Calculated properties

Formula & Case & Method & Remark & Result \\
\hline
Si(110) surface with its remaining dangling bonds terminated by H & reaction SiH2Cl2(g) → SiHCl2* + H* (dissociative adsorption) at two top atoms that surface each other across a trough (bare Si and bare Si), surface cell area 1.25 nm² & transition-state theory on r2SCAN+rVV10 & this method missed its lab check on barriers; a barrierless path may exist & log10 r (r in s⁻¹ per free site), from the gas phase at 1 Torr and 400 °C 3.1; log10 r (r in s⁻¹ per free site), from the gas phase at 1 Torr and 600 °C 2.8; log10 r (r in s⁻¹ per free site), from the gas phase at 1 Torr and 800 °C 2.7; log10 r (r in s⁻¹ per free site), from the gas phase at 1 Torr and 1000 °C 2.7 \\
a-SiO₂ with 4.1 Si-CH₃ groups/nm² & etch step (*O)3Si(CH3) + HCl(g) → (*O)3SiCl + CH4(g) (HCl replacing CH3), initial coordination shell of the reacting Si: 3 O at 1.62, 1.64 and 1.67 Å plus 1 C at 1.85 Å, scissile bond 1.85 Å, supercell area 1.45 nm² & transition-state theory on RPBE//r2SCAN+rVV10 & r2SCAN+rVV10 missed its lab check on barriers; may include the release of crowding strain; one patch of a glass that a learned potential made; one site of one small amorphous model & log₁₀ of the barrier-crossing rate (s⁻¹ per free site) from the gas phase at 25 °C and 1 Torr -31.7; log₁₀ of the barrier-crossing rate (s⁻¹ per free site) from the gas phase at 250 °C and 1 Torr -17.0; log₁₀ of the barrier-crossing rate (s⁻¹ per free site) from the gas phase at 600 °C and 1 Torr -9.1 \\